Computed values

At the DFT-LDA level, ZnCo₆Ge [P4/mmm] (NM calculation) shows a density of states within about 0.2 eV of the Fermi level of 2.242 states/eV per atom. At the TM level, Zr₃W₂N₅ [P6̄m2] (at the lattice parameters of W₂Mo₃N₅) shows a density of states within about 0.2 eV of the Fermi level of 0.219 states/eV per atom. According to OFR2, ZrMnPd6 [P4/mmm] has a density of states within about 0.2 eV of the Fermi level of 0.584 states/eV per atom, a spin polarisation near the Fermi level of -0.40 % and a largest spin moment on one atom of 4.022 μB. According to MS-PBEl, In₅Ru₄Fe [P4/mmm] (10 GPa) has a density of states within about 0.2 eV of the Fermi level of 0.726 states/eV per atom, a spin polarisation near the Fermi level of -15.02 % and a largest spin moment on one atom of 2.361 μB. At the GGA-PBEsol level, Pd₅Co [P6̄m2] (biaxially strained by -0.8% in the (0001) plane) shows a density of states within about 0.2 eV of the Fermi level of 1.408 states/eV per atom, a spin polarisation near the Fermi level of -39.11 %, a largest spin moment on one atom of 2.037 μB, an orbital moment of the most magnetic element of 0.105 μB, an energy relative to the unstrained cell of 2.142 meV/atom and a mean in-plane stress, positive in tension of -2.914 GPa. According to GGA-PBEsol, Cu₃ScP₂ [P3̄m1] (at the lattice parameters of YCu₃P₂) has a density of states within about 0.2 eV of the Fermi level of 0.108 states/eV per atom, a shear modulus (Hill average) of 20.78 GPa, a Young's modulus (Hill average) of 58.21 GPa, an elastic constant C11 of 190.3 GPa, an elastic constant C12 of 96.83 GPa and an elastic constant C13 of 59.80 GPa. According to GGA-PBEsol, RuCoP₂ [P2₁/m] (-0.5% uniaxial deformation along [010]) has a density of states within about 0.2 eV of the Fermi level of 0.425 states/eV per atom. At the r²SCAN level, Sc6C [P-31m] shows a density of states within about 0.2 eV of the Fermi level of 1.583 states/eV per atom.